{"formula": "Ti2LuYN2O4", "sg": "C2", "xc": "DFT (PBEsol)", "remark": "doubtful: the cell and its end members may not have kept one structure", "mixing energy relative to YTiNO2 and LuTiNO2 in the I212121 structure [meV atom⁻¹]": -0.141}